DFT results

C10H4ClNO2S2 [Pnma, No. 62] by r²SCAN+rVV10 -> distance between the nearest hydrogen and chlorine atoms 2.92 Å
Pd2ZnAl3 [P4/mmm, No. 123] by r2SCAN -> Pd-4d N(EF) per eV per Pd atom 0.11, Zn-3d N(EF) per eV per Zn atom 0.006, Al-3p N(EF) per eV per Al atom 0.17
Y2MnNi2 [Immm, No. 71] by r2SCAN -> principal component of the electric field gradient at the yttrium site 3.31 ×10²¹ V/m², EFG asymmetry (Y) 0.53, principal component of the electric field gradient at the manganese site 7.66 ×10²¹ V/m², EFG asymmetry (Mn) 0.36, unsigned quadrupole coupling constant (QCC) of Mn 61.1 MHz, highest nuclear quadrupole resonance frequency of manganese 17.9 MHz
Rb3Ca2MgCl9 [P-3m1, No. 164] by HSE06 -> computed band gap 6.51 eV
Tm2YbS4 [Pnma] by r2SCAN -> formation energy per atom -2.43 eV/atom
Au4InSn2Bi [I4/mmm, No. 139] by r2SCAN -> Au 5d PDOS per atom integrated over occupied states 9.6, centre of gravity of the occupied Au 5d states with respect to the Fermi energy -4.78 eV, In 5s PDOS per atom integrated over occupied states 1.5, centre of gravity of the occupied In 5s states with respect to the Fermi energy -5.16 eV, In 5p PDOS per atom integrated over occupied states 1.9, centre of gravity of the occupied In 5p states with respect to the Fermi energy -3.73 eV
dysprosium triiodide (DyI3) [C2/m, No. 12] by r²SCAN+rVV10 -> distance between the nearest dysprosium and iodine atoms 3.02 Å
YV2Ru2 [I4/mmm, No. 139] by r²SCAN + SOC -> orbital moment μL of V for spins parallel to the c axis -0.006 μ_B, orbital moment μL of V for spins parallel to the a axis -0.008 μ_B